Calculated properties

We ran r²SCAN+rVV10 on Hf0.5Zr0.5O2 in the tetragonal P42/nmc structure with Ba replacing 3.12% of the cations, charge-balanced by vacancies on 1.56% of the O sites (in-plane cell vectors of the polar phase's (111) plane scaled by +3% biaxial strain, own orientation of lowest energy, one special quasi-random Zr16Hf15BaO63 cell) (remark: the tetragonal cell is distorted, and is tetragonal only on average) and found that its mean Z* of Ba is 2.79 e, its mean Z* of Hf is 5.23 e, its mean Z* of Zr is 5.31 e and its mean Z* of O is -2.64 e.
We ran r²SCAN+rVV10 on monoclinic P21/c ZrO2 with 3.12% cation-site Ba doping and 1.56% of O sites vacant for charge compensation (in-plane cell vectors of the polar phase's (001) plane scaled by +2% biaxial strain, own orientation of lowest energy, one special quasi-random Zr31BaO63 cell) and found that its mean Z* of Ba is 2.91 e, its mean Z* of Zr is 5.29 e and its mean Z* of O is -2.65 e.